Simulation summary

Within DFT-HSE06, In3(PO4)2 (I-43d) is found to have a calculated direct gap E_g^dir of 4.48 eV and a calculated E_g (with SOC) of 4.48 eV. CsPbGaSe3 (Cmcm) was studied in r2SCAN+rVV10, where its calculated direct gap E_g^dir equals 1.17 eV and its calculated E_g (with SOC) equals 0.95 eV. Within DFT-HSE06, C12H12Br6N6Re (P-1) is found to have a calculated direct gap E_g^dir of 2.98 eV. CaYCuSe2S (Cmcm) was studied in DFT-HSE06, where its calculated direct gap E_g^dir equals 2.29 eV and its calculated E_g (with SOC) equals 1.83 eV. Within DFT-HSE06, Cs2TlMgCl5 (Immm) is found to have a calculated direct gap E_g^dir of 5.39 eV, a calculated E_g (with SOC) of 5.11 eV and a calculated spin-orbit-corrected direct band-gap energy of 5.14 eV. Within DFT-HSE06, AuSCl5 (P21/c) is found to have a calculated direct gap E_g^dir of 2.93 eV, a calculated E_g (with SOC) of 2.93 eV and a calculated spin-orbit-corrected direct band-gap energy of 2.95 eV. RbTlUCl6 (P-31c) was studied in r2SCAN+U, where its calculated direct gap E_g^dir equals 1.87 eV and its calculated E_g (with SOC) equals 1.54 eV. Within DFT-HSE06, albertiniite (FeSO3·3H2O) is found to have a calculated direct gap E_g^dir of 4.21 eV. Within DFT-HSE06, NiPdAu2O4 (C2/m) is found to have a calculated direct gap E_g^dir of 0.77 eV. H3TeSBr3 (P1) was studied in r2SCAN+rVV10, where its calculated direct gap E_g^dir equals 1.66 eV and its calculated E_g (with SOC) equals 1.59 eV. Within DFT-HSE06, K2CaMgH6 (Fm-3m) is found to have a calculated direct gap E_g^dir of 4.40 eV and a calculated E_g (with SOC) of 4.36 eV. CaCuGe2O6 (C2/c) was studied in DFT-HSE06, where its calculated direct gap E_g^dir equals 3.60 eV. RhIrTaO6 (P42nm) was studied in DFT-HSE06, where its calculated direct gap E_g^dir equals 0.90 eV. Within DFT-r2SCAN, K2HgNp3O12 (C2/m) is found to have a calculated direct gap E_g^dir of 0.81 eV and a calculated E_g (with SOC) of 0.56 eV. Cu2SiSe3 (Imm2) was studied in DFT-HSE06, where its calculated direct gap E_g^dir equals 0.57 eV, its calculated E_g (with SOC) equals 0.50 eV and its calculated spin-orbit-corrected direct band-gap energy equals 0.55 eV. C24H30O18P6Tb2 (P-1) was studied in r2SCAN+rVV10 (remark: 4f levels left out), where its calculated direct gap E_g^dir equals 4.24 eV. elpasolite Cs2NaYF6 was studied in GW (G0W0 from r2SCAN), where its calculated direct gap E_g^dir equals 11.42 eV, its quasiparticle renormalization factor Z at the VBM equals 0.80, its spectral weight of the quasiparticle peak at the CBM equals 0.89, its calculated E_g (with SOC) equals 11.41 eV and its calculated spin-orbit-corrected direct band-gap energy equals 11.41 eV. Within DFT-HSE06, AgHg2RhF8 (P2/m) is found to have a calculated direct gap E_g^dir of 2.20 eV, a calculated E_g (with SOC) of 2.05 eV and a calculated spin-orbit-corrected direct band-gap energy of 2.12 eV. RbPaO2S (P4mm) was studied in DFT-r2SCAN, where its calculated direct gap E_g^dir equals 2.40 eV and its calculated E_g (with SOC) equals 1.96 eV. Within r2SCAN+U, MgMn4O8 (Pc) is found to have a calculated direct gap E_g^dir of 0.93 eV. Within DFT-HSE06, Rb2N2Se (C2/c) is found to have a calculated direct gap E_g^dir of 2.65 eV and a calculated E_g (with SOC) of 2.44 eV. Within DFT-HSE06, C18H15Cl2NO3 (P-1) is found to have a calculated direct gap E_g^dir of 3.44 eV and a calculated E_g (with SOC) of 3.27 eV. Mg2HgZnSe4 (I-42m) was studied in DFT-HSE06, where its calculated direct gap E_g^dir equals 2.13 eV, its calculated E_g (with SOC) equals 2.00 eV and its calculated spin-orbit-corrected direct band-gap energy equals 2.00 eV. Ba2PbPuO6 (Fm-3m) was studied in DFT-r2SCAN, where its calculated direct gap E_g^dir equals 0.59 eV and its calculated E_g (with SOC) equals 0.73 eV. Li3GdAs2 (P-3m1) was studied in DFT-r2SCAN, where its calculated direct gap E_g^dir equals 1.32 eV. Within DFT-HSE06, TiVRhIn (F-43m) is found to have a calculated direct gap E_g^dir of 1.04 eV. Sr4RuNbO8 (Cmmm) was studied in DFT-HSE06, where its calculated direct gap E_g^dir equals 1.63 eV. Hg3USe2F6 (C2/m) was studied in DFT-HSE06, where its calculated direct gap E_g^dir equals 0.95 eV. Within DFT-HSE06, Li2AlVO4 (P-1) is found to have a calculated direct gap E_g^dir of 3.01 eV. CeSc2Br6 (C2/m) was studied in r2SCAN+rVV10, where its calculated direct gap E_g^dir equals 0.25 eV. Within DFT-HSE06, Cs3Pb2F7 (I4/mmm) is found to have a calculated direct gap E_g^dir of 4.22 eV, a calculated E_g (with SOC) of 3.30 eV and a calculated spin-orbit-corrected direct band-gap energy of 3.30 eV. Sr4TeSe3 (P2/c) was studied in DFT-HSE06, where its calculated direct gap E_g^dir equals 2.78 eV, its calculated E_g (with SOC) equals 2.59 eV and its calculated spin-orbit-corrected direct band-gap energy equals 2.59 eV.